[transition-state theory on optB88-vdW//r²SCAN+rVV10] clean W(110), trimethylaluminium adsorbed on a full inhibitor layer of acetic acid (bound by AcOH → C2H3O2* + ½ H2; 7.4 per nm²), less one molecule per cell,, 1.48 nm² cell, gas at 10 Pa (remark: not checked against measurements; a better pose may have been missed; the inhibitors move aside, over an unknown barrier; with estimated vibrations): log10 of the equilibrium fractional coverage by the intact molecule at 250 °C, ignoring reactions = -13.3
[transition-state theory on ωB97M-V//r²SCAN+rVV10] amorphous SiO2 with 4.1 OH per nm², MoO2Br2 adsorbed on a full inhibitor layer of acetic acid (bound by AcOH + OH* → C2H3O2* + H2O; 3.4 per nm²), 1.45 nm² cell, gas at 10 Pa (remark: not checked against measurements; one patch of a glass that a learned potential made; the slab has a lower form; with estimated vibrations): log10 of the equilibrium fractional coverage by the intact molecule at 400 °C, ignoring reactions = -6.8
[transition-state theory on rev-vdW-DF2//r²SCAN+rVV10] clean Ru(0001), tetraisopropoxohafnium adsorbed on a full inhibitor layer of aniline (bound by aniline → C6H6N* + ½ H2; 1.9 per nm²), 1.57 nm² cell, gas at 10 Pa (remark: not checked against measurements; with estimated vibrations): log10 of the equilibrium fractional coverage by the intact molecule at 250 °C, ignoring reactions = -1.0
[transition-state theory on optB88-vdW//r²SCAN+rVV10] amorphous Al2O3 film surface with an areal OH density of 7.2/nm², MoO2Cl2 adsorbed on a full inhibitor layer of butylphosphonic acid (bound by BuPO3H2 + OH* → PC4H10O3* + H2O; 5.4 per nm²), less one molecule per cell,, 1.11 nm² cell, gas at 10 Pa (remark: not checked against measurements; one patch of a glass that a learned potential made; the reference layer relaxed to a lower form; the slab has a lower form; with estimated vibrations): log10 of the equilibrium fractional coverage by the intact molecule at 400 °C, ignoring reactions = -5.8
[transition-state theory on optB88-vdW//r²SCAN+rVV10] bare Mo(110), trichloro(cyclopentadienyl)hafnium adsorbed, 1.12 nm² cell, gas at 10 Pa (remark: not checked against measurements; the adsorbed molecule has a nearly broken bond): log10 of the equilibrium fractional coverage by the intact molecule at 250 °C, ignoring reactions = 0.0
[transition-state theory on HSE06-D3(BJ)//r²SCAN+rVV10] amorphous HfO2 with 6.7 OH per nm², methoxo(methyl)bis(methylcyclopentadienyl)hafnium adsorbed on a full inhibitor layer of butylphosphonic acid (bound by BuPO3H2 + OH* → PC4H10O3* + H2O; 3.3 per nm²), less one molecule per cell,, 1.19 nm² cell, gas at 10 Pa (remark: not checked against measurements; one patch of a glass that a learned potential made; with estimated vibrations): log10 of the equilibrium fractional coverage by the intact molecule at 250 °C, ignoring reactions = -2.4
[transition-state theory on ωB97M-V//r²SCAN+rVV10] amorphous Ta2O5 film surface with an areal OH density of 4.7/nm², tricarbonyl(trimethylenemethane)ruthenium adsorbed on a full inhibitor layer of (dimethylamino)trimethylsilane (bound by SiMe3(NMe2) + H* → SiC3H9* + C2H7N; 3.9 per nm²), less one molecule per cell,, 1.27 nm² cell, gas at 10 Pa (remark: not checked against measurements; one patch of a glass that a learned potential made; the slab has a lower form; with estimated vibrations): log10 of the equilibrium fractional coverage by the intact molecule at 250 °C, ignoring reactions = -9.5
[transition-state theory on ωB97M-V//r²SCAN+rVV10] hydroxylated monoclinic ZrO2(-111), with 4.5 bridging OH per nm², tetrakis(dimethylamido)hafnium adsorbed on a full inhibitor layer of aniline (bound by aniline + OH* → C6H6N* + H2O; 2.3 per nm²), 1.33 nm² cell, gas at 10 Pa (remark: not checked against measurements; it binds more strongly between the inhibitors; rates may be too high at low temperature; with estimated vibrations): log10 of the equilibrium fractional coverage by the intact molecule at 250 °C, ignoring reactions = -5.7
[transition-state theory on r²SCAN+rVV10] hydrogen-terminated silicon (110) surface with one H atom on each topmost Si, Si2H6 adsorbed, 1.25 nm² cell, gas at 10 Pa (remark: not checked against measurements): log10 of the equilibrium fractional coverage by the intact molecule at 250 °C, ignoring reactions = -9.2
[transition-state theory on rev-vdW-DF2//r²SCAN+rVV10] a-Si3N4 surface bearing 4.3 NH2 groups and 4.3 NH groups per nm², tetrakis(dimethylamido)hafnium adsorbed on a full inhibitor layer of pivalic acid (bound by tBuCOOH + NH2* → C5H9O2* + NH3; 3.4 per nm²), 1.16 nm² cell, gas at 10 Pa (remark: not checked against measurements; one patch of a glass that a learned potential made; the slab has a lower form; with estimated vibrations): log10 of the equilibrium fractional coverage by the intact molecule at 250 °C, ignoring reactions = -10.5
[transition-state theory on r²SCAN+rVV10] pristine TiN(100), bis(ethylbenzene)molybdenum adsorbed on a full inhibitor layer of 3-hexyne (bound by hexyne → C6H9* + ½ H2; 2.8 per nm²), 1.78 nm² cell, gas at 10 Pa (remark: not checked against measurements; a structure isn't fully relaxed; its electronic state is in doubt; with estimated vibrations): log10 of the equilibrium fractional coverage by the intact molecule at 250 °C, ignoring reactions = -7.8
[transition-state theory on rev-vdW-DF2//r²SCAN+rVV10] amorphous MoO3 with 4.1 OH per nm² (a model of molybdenum's native oxide), MoO2Cl2 adsorbed on a full inhibitor layer of (dimethylamino)trimethylsilane (bound by SiMe3(NMe2) + H* → SiC3H9* + C2H7N; 2.7 per nm²), 1.46 nm² cell, gas at 10 Pa (remark: not checked against measurements; a surface atom is drawn up, over an unknown barrier; one patch of a glass that a learned potential made; with estimated vibrations): log10 of the equilibrium fractional coverage by the intact molecule at 400 °C, ignoring reactions = -12.1
[transition-state theory on optB88-vdW//r²SCAN+rVV10] clean Cu(111), methoxo(methyl)bis(methylcyclopentadienyl)hafnium adsorbed on a full inhibitor layer of acetylacetone (enol) (bound by Hacac → C5H7O2* + ½ H2; 2.7 per nm²), less one molecule per cell,, 1.48 nm² cell, gas at 10 Pa (remark: not checked against measurements; with estimated vibrations): log10 of the equilibrium fractional coverage by the intact molecule at 250 °C, ignoring reactions = -2.9